Computed values

| formula | symmetry | case | method | remark | result |
|---|---|---|---|---|---|
| MnZnSiO₅ | P-1, no. 2 | Ta on the Mn site (site 1 of 2), 1 in 4 | HSE06 | not the ground state | total spin moment m_s of the cell 10 μB |
| Ga₆RhIr₂ | P-3m1, no. 164 | neutral Ir vacancy, 36-atom cell, from the pure elements | r2SCAN | - | formation enthalpy 1.47 eV |
| SnGa₃Au₄Ba₂ | C222, no. 21 | In on the Au site (site 2 of 3), 1 in 12 | HSE06 | - | substitution energy 0.35 eV |
| NiV₃Ta₂ | R-3m, no. 166 | neutral Ta antisite on the vanadium site, 24-atom cell, from the pure elements | PBEsol | - | formation enthalpy 0.57 eV |